Crystal	Symmetry	System	Functional	Remark	Result
MgAg4P2	P42/mnm	-	TASK	-	density of electronic states g(E) within roughly 0.4 eV on either side of the Fermi level 0.078 states/eV per atom
WNbAl₁₀	P312	-	r2SCAN+rVV10	-	density of electronic states g(E) within roughly 0.4 eV on either side of the Fermi level 0.368 states/eV per atom
Ir₂CdGa	Cmmm	-	MS-B86bl	-	density of electronic states g(E) within roughly 0.4 eV on either side of the Fermi level 0.447 states/eV per atom
MgInGa₄Se₈	F4̄3m	-	r2SCAN	-	density of electronic states g(E) within roughly 0.4 eV on either side of the Fermi level 0.194 states/eV per atom
TaVCu6Zn4	I4/mmm	at 15 GPa	r2SCAN+SOC	-	density of electronic states g(E) within roughly 0.4 eV on either side of the Fermi level 0.439 states/eV per atom
ScNi₃Al₄	Im3̄m	-	vdW-DF-C09	-	density of electronic states g(E) within roughly 0.4 eV on either side of the Fermi level 0.807 states/eV per atom
Ba4Mg2AgAuSn4	Imm2	-	rev-vdW-DF2	-	density of electronic states g(E) within roughly 0.4 eV on either side of the Fermi level 0.758 states/eV per atom
Hf₄VS₆Se₄	P3m1	-	LDA	-	density of electronic states g(E) within roughly 0.4 eV on either side of the Fermi level 0.248 states/eV per atom; spin polarization around the Fermi energy 60.95 %; largest local magnetic moment (spin contribution) 1.153 Bohr magnetons
YAuLi	Cm	-	r2SCAN	-	density of electronic states g(E) within roughly 0.4 eV on either side of the Fermi level 0.695 states/eV per atom; highest zone-center phonon frequency of the computed cell 413.6 cm^-1
Cr₃WSi₈	C222	-	PBEsol	-	density of electronic states g(E) within roughly 0.4 eV on either side of the Fermi level 0.291 states/eV per atom; Voigt–Reuss–Hill shear modulus 139.4 GPa; Hill-averaged Young's modulus 343.7 GPa; highest zone-center phonon frequency of the computed cell 484.5 cm^-1; Poisson's ratio (Voigt–Reuss–Hill average) 0.233; longitudinal wave velocity of the polycrystalline aggregate 7.867 km s⁻¹
CoRh3S8	R-3m	-	rVV10	-	density of electronic states g(E) within roughly 0.4 eV on either side of the Fermi level 0.942 states/eV per atom; single-crystal elastic constant C11 106.5 GPa; single-crystal elastic constant C12 68.14 GPa; single-crystal elastic constant C13 23.92 GPa; single-crystal elastic constant C33 80.04 GPa; single-crystal elastic constant C44 -9.61 GPa
RuNi₃Si₈	Pm3̄m	biaxially strained by +1.6% in the (001) plane	HSE06	-	density of electronic states g(E) within roughly 0.4 eV on either side of the Fermi level 0.174 states/eV per atom
Ti₃Mo	Imma	-	LDA+SOC	-	density of electronic states g(E) within roughly 0.4 eV on either side of the Fermi level 1.434 states/eV per atom
RhPdZnIn	Cmm2	-	HSEsol	-	density of electronic states g(E) within roughly 0.4 eV on either side of the Fermi level 0.243 states/eV per atom
ZrNb2Mo	Cmmm	-	HSE06	-	density of electronic states g(E) within roughly 0.4 eV on either side of the Fermi level 0.907 states/eV per atom
Ag₂Pd₂AuSn	P1	-	HSE06	-	density of electronic states g(E) within roughly 0.4 eV on either side of the Fermi level 0.266 states/eV per atom; highest zone-center phonon frequency of the computed cell 170.5 cm^-1; enthalpy of mixing ΔH_mix from the C2 end members Ag₄AuSn and Pd₄AuSn -41.76 meV atom⁻¹
Y3InAg2	P-3m1	-	r2SCAN	-	density of electronic states g(E) within roughly 0.4 eV on either side of the Fermi level 0.752 states/eV per atom
Y3PdLiAg	I4/mmm	-	optB88-vdW	-	density of electronic states g(E) within roughly 0.4 eV on either side of the Fermi level 0.859 states/eV per atom
Hf4TaW3Si4	I-42m	-	r2SCAN	-	density of electronic states g(E) within roughly 0.4 eV on either side of the Fermi level 0.447 states/eV per atom; highest zone-center phonon frequency of the computed cell 375.8 cm^-1
BeCuAgGeTe₄	I4̄	-	vdW-DF2	-	density of electronic states g(E) within roughly 0.4 eV on either side of the Fermi level 0.527 states/eV per atom
CuO	P3m1	-	HSE06	doubtful: a missing or small moment may come from starting with too little spin, or none	density of electronic states g(E) within roughly 0.4 eV on either side of the Fermi level 0.751 states/eV per atom
InMnSn	P4/nmm	-	rev-vdW-DF2	-	density of electronic states g(E) within roughly 0.4 eV on either side of the Fermi level 0.647 states/eV per atom; spin polarization around the Fermi energy -32.59 %; largest local magnetic moment (spin contribution) 3.259 Bohr magnetons
CoNiTe₄	P2₁/c	-	OFR2	-	density of electronic states g(E) within roughly 0.4 eV on either side of the Fermi level 0.661 states/eV per atom
GeSi₅C₅Sn	P3m1	biaxially strained by -0.8% in the (0001) plane	PBEsol	-	density of electronic states g(E) within roughly 0.4 eV on either side of the Fermi level 0.132 states/eV per atom; strain energy per atom 2.037 meV atom⁻¹; mean in-plane stress σ_∥ (positive = tensile) -3.263 GPa